First-principles data

[hybrid DFT (HSE06)] tetragonal SrAg4Ge3 (#123): formation energy from the elements = -0.1 eV per atom
[DFT (r2SCAN)] orthorhombic CdBe4S3Te2 (#44), +1.12% [001]/[100] shear strain: electron band mass = 0.62 m_0